bare (0001) face of beta-Si3N4, surface Si atom (bonded to 3 N, and to N of the adsorbate; 0.1 Å below the adsorbate-free surface's top heavy atom) beside the adsorbed product of the step Hf(NEtMe)4 → Hf(NEtMe)3* + NEtMe*, θ = 0.67 nm⁻²; r²SCAN+rVV10 (remark: the surface is metastable, as it has a lower form; the product may have lower forms); shortest bond length Si-N 1.64 Å; longest bond length Si-N 1.83 Å; bond length Si-N (to the adsorbate) 1.73 Å
the gas-phase ion-pair formation e⁻ + AcOMe → CH3C(O)OCH2⁺ + H⁻ + e⁻, parent molecule: methyl acetate; B2GP-PLYP-D3(BJ)//ωB97X-D3(BJ) (remark: not checked against measurements); thermochemical threshold energy at 0 K 10.72 eV
rutile TiO2 with 1 Ti replaced by Hf in a supercell of 8 formula units, film orientation: (001), biaxial strain: -2%, SG: C2/m; r²SCAN+rVV10 (remark: not checked against measurements); effective coordination number of Hf 6; largest displacement of Hf from its ideal site 0.00 Å; largest displacement of O from its ideal site 0.11 Å
sinoite (disilicon dinitride oxide), C-for-N substitution adjacent to an O vacancy (CN–VO), charge 0, C1 symmetry, atom: the defect's C, with 3 Si as neighbours; RPBE at r²SCAN's lattice; single-atom (Einstein) wavenumber (stiffest axis, with all other atoms held) 867 cm-1
4H-carborundum, Cu in an interstitial position (Cu_i), 4H phase, in the +1 charge state; HSE06 (partly with r²SCAN force constants) + T-matrix (remark: not checked against measurements; the defect's scattering is probably a little low; a weak resonance can come from the cell's size; from a small supercell, whose images affect the defect strongly); resonant phonon-scattering frequency 4.9 THz
reaction Ir(CH2CHCHCH2)(Cp)* + O* → Ir(cyclo[CCHCHCHCH])(CH2CHCHCH2)* + OH* on Ir(111); r²SCAN+rVV10//rev-vdW-DF2 (remark: the same calculation in rev-vdW-DF2 missed its lab check; a lower path, on which other bonds change too, may exist); activation barrier from the separately adsorbed reactants 0.87 eV
amorphous InGaZnO4 (cooled at 270 K/ps), O atom (bonded to 1 In, 1 Ga and 1 Zn; to 2 In, 1 Ga and 1 Zn without the defect; 3.06 Å from the defect) at an O vacancy holding two H (charge 0; as two H on metals; the missing O was bonded to 2 In and 1 Ga; nearest metals Ga at 1.8 Å, In at 2.3 Å, Zn at 2.8 Å, In at 2.9 Å and Zn at 3.5 Å); DFT (r2SCAN) (remark: such values missed their lab check; a learned potential made the glass; includes a lasting rearrangement of the glass); quadrupole coupling C_Q of ¹⁷O 3.12 MHz; field-gradient asymmetry η 0.78
S_Mo substitutional defect at the coincidence-site interface of tetragonal-phase MoSi2(110) and N-terminated TiN(111), most stable solute position, Γ = 1/0.71 atoms/nm², 4:9 interface supercell, twisted by 0.1°, TiN lattice strained 0.9% and 0.6%; DFT (r2SCAN) (remark: an idealized interface, with no sites tried inside the TiN); shortest S-Si distance from the solute 2.21 Å; shortest S-Mo distance from the solute 2.53 Å; shortest S-N distance from the solute 2.60 Å; Bader charge of the S solute -1.23 e; Voronoi volume of the S solute 15.2 Å³
*BHCl2 → *BHCl + *Cl over Mo(321); RPBE//rev-vdW-DF2 (remark: not checked against measurements); reaction energy (each species adsorbed separately) -1.38 eV
TaN(001)/a-Al2O3/TaN(001) (+4.8 O/nm²), Ta atom (bonded to 1 O at 2.11 Å, 5 N at 2.21 to 2.33 Å and 1 Ta at 2.73 Å; in the electrode's outer plane) in a stack; PBEsol ΔSCF on r²SCAN geometries (remark: atoms' shifts narrowly missed their lab check; one small model of the interface; the stack has a lower, rebuilt form); difference of the Ta 4f binding energy from that of gaseous TaF5 (the solid's counted from the Fermi level, and the gas's from the vacuum level) -11.44 eV; core-level Ta 4f binding-energy shift (relative to the mean line inside the electrode) -0.16 eV; initial-state part of the Ta 4f shift (relative to the mean line inside the electrode) -0.18 eV; final-state (screening) part of the Ta 4f shift (relative to the mean line inside the electrode) 0.02 eV
O vacancy near the amorphous HfO2/amorphous In3GaZn2O8 interface, 6.3 Å into the amorphous In3GaZn2O8 from interface 2, total charge 0, reaction: the O vacancy + H2 → 2 H on its cations; r²SCAN+rVV10 + transition-state theory with a kT/h prefactor (remark: one path at one site in one model; may include a change elsewhere in the stack; not checked against measurements); log10 of the zero-point-corrected forward rate per second (at 125 °C) 5.0; log10 of the zero-point-corrected forward rate per second (at 400 °C) 8.5; log10 of the zero-point-corrected reverse rate per second (at 125 °C) 0.8; log10 of the zero-point-corrected reverse rate per second (at 400 °C) 6.0
monoclinic hafnium dioxide, Al-for-Hf substitution adjacent to a F-for-O substitution (AlHf–FO), charge +1, spin 1/2, on the O site with 3 Hf at a mean 2.08 Å, about C1 symmetry, nucleus: O with 3 Hf at 2.12 to 2.21 Å and 1 O at 2.40 Å, with the most spin; hybrid DFT (HSE06) (remark: a lower, rearranged state exists); principal ¹⁷O hyperfine value (smallest in size) 56.8 MHz; principal ¹⁷O hyperfine value (middle in size) 57.6 MHz; principal ¹⁷O hyperfine value (largest in size) -278 MHz; core-polarization part of the isotropic ¹⁷O hyperfine coupling 95.6 MHz
gallium(III) antimonide, In-for-Ga substitution (InGa), uncharged; hybrid DFT (HSE06); on-site force constant of In (in any direction) 8.3 eV/Å²
α-quartz SiO2 (space group P3221), vacancy of Si, charge -3, spin 1/2, about C1 symmetry, nucleus: Si with 4 O at 1.61 to 1.62 Å, part of the defect, 3.88 Å from the atom with the most spin; PBEsol on HSE06 geometries (remark: HSE06, which gave the structure, may spread the hole too far; the isotropic part lacks core polarization); isotropic ²⁹Si hyperfine coupling a 0.04 MHz; axial ²⁹Si hyperfine coupling b (A∥ = a + 2b) -0.21 MHz
a-Ta2O5 with a surface OH coverage of 4.7 per nm², reaction [C4H12NSi]* + Ru(tmm)(CO)3 → [C4H12NSi]Ru(tmm)(CO)2* + CO (Ru(tmm)(CO)3 = tricarbonyl(trimethylenemethane)ruthenium) at a full inhibitor layer of bis(dimethylamino)dimethylsilane (bound by SiMe2(NMe2)2 + H* → SiC4H12N* + C2H7N; 3.1 per nm²), less one molecule per cell,, lateral cell area: 1.27 nm²; optB88-vdW//r²SCAN+rVV10 (remark: not checked against measurements; an unconfirmed saddle; one patch of a glass that a learned potential made; the slab has a lower form); transition-state energy (relative to the separated reactants) 1.25 eV; activation barrier (from the adsorbed state) 1.95 eV
iridium dioxide (space group P4_2/mnm), W in an interstitial position (W_i); PBEsol on r²SCAN geometries (remark: not checked against measurements; it pushes an atom of Ir off its site); solution energy (against bulk W) 2.87 eV
B2 ScAg (space group Pm-3m); r²SCAN + Boltzmann transport with electron-phonon scattering (remark: this method missed its lab check on Hall coefficients for a constant mean free path); ordinary weak-field Hall coefficient at 295 K (negative if electron-like) 0.639 ×10⁻¹⁰ m³/C; phonon-limited Hall mobility at 295 K 3.3 cm²/(V s)
gallium(III) arsenide (space group F-43m), ordered Al-for-Ga substitution (1 per 8 Ga sites), F-43m Ga7AlAs8 simulation cell, zero net charge; DFT (r2SCAN); mean lattice constant a (of the host's cell) 5.671 Å; volume change per Al atom (from the pure host) 0.2 Å³
cubic indium sesquioxide, Si-for-In substitution (SiIn), charge +1, on the In site with 6 O at 2.18 Å, atom: In with 6 O at 2.11 to 2.31 Å, 3.3 Å from the defect; DFT (r2SCAN); Bader charge of In (ground state) 1.92 e; change in the Bader charge of In (from the perfect crystal) -0.01 e
one Pt atom on free-standing monolayer 1H-WSe2 with O in place of one Se of the upper face; HSE06+rVV10 on r²SCAN+rVV10 geometries (remark: the same calculation in r2SCAN+rVV10 missed its lab check); binding energy (at its deepest site, against the free atom, positive if bound) 2.57 eV; energy relative to the free atom (at the transition state for passing through) -0.18 eV; energy relative to an adatom on the pristine sheet (at its deepest site) 0.01 eV; energy relative to an adatom on the pristine sheet (at the transition state for passing through) 2.40 eV
gas-phase reaction [BCl2(NH2)]2 → 2 BCl2(NH2); a collision-limit estimate on ωB97M-V//PBE0-D3(BJ) (remark: not checked against measurements); log10 of an upper bound on the high-pressure rate constant in s⁻¹ (200 °C) 12.9
rutile stannic oxide (space group P4_2/mnm), Mg-for-Sn substitution (MgSn), charge +1, spin 3/2, about Cs symmetry, nucleus: Sn with 6 O at 2.00 to 2.18 Å, 2.18 Å from the atom with the most spin, mean of 2 alike; DD-PBE0 on HSE06 geometries (remark: a lower, rearranged state exists; the ground state is unsure); net spin on the atom (in its Voronoi cell) -0.006 electrons
gaseous TaH, name: tantalum monohydride; ωB97M-V//ωB97X-D3(BJ) (remark: a ground state's spin is unsure); electronic energy of the quintet relative to the triplet 0.19 eV
bare W(110), reaction Ru(tmm)(CO)3 → Ru(tmm)(CO)3* (between the inhibitors; Ru(tmm)(CO)3 = tricarbonyl(trimethylenemethane)ruthenium) at a full inhibitor layer of butanal (bound by butanal → C4H7O* + ½ H2; 4.0 per nm²), less one molecule per cell,, 1.48 nm² cell, gas at 10 Pa; transition-state theory on rev-vdW-DF2//r²SCAN+rVV10 (remark: not checked against measurements; from a constrained structure, not a true saddle; the inhibitors move aside, over an unknown barrier; the top may be a constrained point on the way into the layer; with estimated vibrations); log10 of the rate constant of the reaction from the adsorbed state in s⁻¹ (250 °C) 0.7
the reaction CHCHCHCHCHO* → CCHCHCHCHO* + H* on Ni(111); harmonic transition-state theory on RPBE//rev-vdW-DF2; log10 of the forward rate constant in s⁻¹ (200 °C) 8.0; log10 of the forward rate constant in s⁻¹ (300 °C) 9.0; log10 of the forward rate constant in s⁻¹ (400 °C) 9.7; log10 of the backward rate constant in s⁻¹ (300 °C, per site at unit coverages) 8.7
gas-phase reaction VI → V + I; a collision-limit estimate on PBE0-D3(BJ) (remark: not checked against measurements; a ground state's spin is unsure); log10 of an upper bound on the high-pressure rate constant in s⁻¹ (200 °C) -21.9; log10 of an upper bound on the high-pressure rate constant in s⁻¹ (300 °C) -15.6; log10 of an upper bound on the high-pressure rate constant in s⁻¹ (400 °C) -11.1
gaseous SiH2=NH, name: silanimine; PBE0-D3(BJ)//ωB97X-D3(BJ) (remark: this method's mean absolute error is over its lab check's limit); adiabatic electron affinity 0.55 eV
cubic rocksalt (B1) GaN with 20.8% scandium substitution on the cation sublattice, fully relaxed Ga38Sc10N48 supercell, one special quasi-random structure; DFT (PBEsol) (remark: the same calculation in r2SCAN+rVV10 missed its lab check); energy relative to the wurtzite phase 505.0 meV per formula unit
single gas-phase pair of neutral Ag and Cd atoms, collision: head-on, energy: CM frame, electronic state: lowest found; scalar-relativistic r²SCAN (remark: not checked against measurements); distance of closest approach (at 1000 eV) 0.709 Å; distance of closest approach (at 3000 eV) 0.512 Å
acetone adsorbed on Si0.5Ge0.5(100)-(2×1), with one H on each dimer atom, associative (non-dissociative) adsorption at 0.82 nm⁻²; r²SCAN+rVV10 (remark: one random arrangement of the alloy; at best metastable, as a reacted form is lower in r2SCAN+rVV10); net Bader charge on the adsorbate -0.03 e; vacuum level shift on adsorption -0.75 eV
clean Ru(0001) surface versus an a-HfO2 surface with 6.7 OH groups per nm², initial uptake of HfCl4 after the inhibitor C6H6 (100 Pa; a layer with a one-molecule gap in each cell wherever it stays), 10 Pa precursor partial pressure; transition-state theory on optB88-vdW//r²SCAN+rVV10 (no better than guessing on published processes) (remark: r2SCAN+rVV10 missed its lab check on sticking probabilities; first steps on ideal surfaces, not a film's selectivity; one patch of a glass that a learned potential made; this approach missed its lab check on selectivity; uptake on HfO2 may be too high; uptake on Ru(0001) may be too high); log10 of the uptake rate on Ru(0001) over that on HfO2 (150 °C) 0.0
molybdenite (molybdenum(IV) sulfide) (space group P6_3/mmc), Br-for-S substitution (BrS); hybrid DFT (HSE06) (remark: this method missed its lab check on levels); zero phonon line (hole capture at charge 0) 0.87 eV; relaxation energy (hole capture at charge 0) 0.20 eV; mean phonon energy (hole capture at charge 0) 28 meV; lower bound on the Huang Rhys factor (hole capture at charge 0) 7.4; classical barrier to nonradiative capture (hole capture at charge 0) 0.55 eV; emission peak if radiative (hole capture at charge 0) 0.67 eV